DFT results

DD-r2SCAN predicts that a Re atom occupying a Si lattice site in alpha-quartz silica (N↑ − N↓ equivalent to 2 μB at q = +1 and 1 μB at q = 0) has a (+1/0) donor level above the valence band of 5.46 eV and a (+1/0) donor level below the conduction band of 5.12 eV.
r²SCAN gives Co on Zr's site in monoclinic ZrO2 (space group P21/c) (in its lowest form at each charge) (remark: not checked against measurements) a (-1/-2) double acceptor level above the valence band of 1.74 eV, a pressure derivative of the (-1/-2) level position above the valence-band maximum of 25 meV/GPa and a pressure dependence of the (-1/-2) level depth below E_C, d(E_C − E_T)/dP of -25 meV/GPa.
dielectric-dependent range-separated hybrid r2SCAN gives W vacancy (V_W) in an unsupported 2H-WS2 monolayer (remark: such values missed their lab check) a (+1/0) donor level above the valence band of 0.27 eV, a (+1/0) donor level below the conduction band of 2.66 eV, an ε(+1/0) vs. vacuum of -6.16 eV, a (0/-1) acceptor level above the valence band of 1.58 eV, a (0/-1) acceptor level below the conduction band of 1.35 eV and an ε(0/-1) vs. vacuum of -4.85 eV.
r²SCAN gives a substitutional Mg impurity in diamond cubic silicon (space group Fd-3m) (N↑ − N↓ equivalent to 3 μB at q = +1 and 2 μB at q = 0) (remark: the spin is unsure; one charge would lose its carrier to a band; this method missed its lab check) a (+1/0) donor level above the valence band of 0.00 eV and a (+1/0) donor level below the conduction band of 0.77 eV. When Si (Fd-3m) is measured, the defect level below the conduction band is 0.25 eV (for Mg, donor).